DFT results

1. ScFe5 (P6/mmm), +1.5% shear strain between [1-100] and [11-20]: MACE-MPA-0 (machine-learned potential) total energy per atom referenced to zero strain 0.727 meV per atom, shear stress 1.142 GPa
2. Sc10Sb3As5Te2 (Amm2): MACE-MPA-0 (machine-learned potential) ΔE_f -1.2 eV/atom
3. Ba2Au3Pb4As (P-4m2): vdW-DF-cx calculated band gap E_g 0.0 eV
4. Sc2SnN (P6_3/mmc): r2SCAN lattice constant a 3.297 Å, lattice parameter c 14.39 Å, density 5.458 g/cm^3, average nearest-neighbor distance 2.449 Å
5. BaPb6 (Cmcm): HSEsol calculated band gap E_g 0.0 eV
6. ordered BaN3Br0.5Cl0.5 (Pm): PBEsol cell volume per atom 19 Å^3/atom
7. RbGeCl3 (Pmn21): LDA (remark: doubtful: it includes the strain energy of another functional's geometry) relative energy E_rel (reference: R-3 structure) -14.17 meV per atom
8. Cu3Au-type VPt3: SevenNet-0 (machine-learned potential) B_0 256 GPa